Simulation summary

formula, space group, case, functional, remark, result
SnZnCrSe4, Imma, "gold at the tin position, 1 out of 4", r2SCAN, -, density of states within about 0.4 eV of the Fermi level 0.307 states/eV per atom; spin polarisation near the Fermi level 23.57 %; net spin moment of the cell 11.16 μB; largest spin moment on one atom 3.052 μB
CsCl-type OsAl, -, "(1 1 0)-oriented surface, 12.7 Å thin film", r2SCAN, -, surface energy 2.71 J/m²
Y2NiN2, I4/mmm, -, PBEsol, -, density of states within about 0.2 eV of the Fermi level 0.252 states/eV per atom; shear modulus (Hill average) 91.45 GPa; Young's modulus (Hill average) 229.4 GPa; elastic constant C11 288.4 GPa; elastic constant C12 95.57 GPa; elastic constant C13 70.37 GPa
PdNiSb, F-43m, "Pb substituting for Sb, 1 in 8", TPSS, doubtful: it includes the strain energy of another functional's geometry, substitution energy 0.85 eV
K4Mg4As2BiSb, I4mm, -, PBEsol, doubtful, static dielectric constant 13.2
chalcopyrite AgAlS2, -, "neutral silver vacancy, 40-atom simulation cell, with respect to the elemental phases", TM, doubtful: it includes the strain energy of another functional's geometry, formation energy 1.00 eV
CaPdIn2, Cmcm, "(0 0 1)-oriented surface, 7.7 Å thin film", vdW-DF2, doubtful: it includes the strain energy of another functional's geometry, surface energy 0.64 J/m²
Co5Si, P4/mmm, "(101) surface, 5.0 Å film", PET-OMat-S (machine-learned potential), -, surface energy 2.29 J/m²
CaMgAu2, R-3m, -, BLYP, doubtful: it includes the strain energy of another functional's geometry, formation energy -0.81 eV per atom
Sc6InAlN8, Cm, "neutral scandium vacancy (site 4 of 6), 32-atom simulation cell, with respect to the elemental phases", HSE06, doubtful: it includes the strain energy of another functional's geometry, formation energy 11.08 eV
Sc5In2GaN8, Cm, "neutral indium vacancy (site 2 of 2), 32-atom simulation cell, with respect to the elemental phases", HSE06, doubtful: it includes the strain energy of another functional's geometry, formation energy 6.59 eV
Nb10Ge7, P-31m, "(10-10)-oriented surface, 13.4 Å thin film", HSE12s, -, calculated band gap 0.00 eV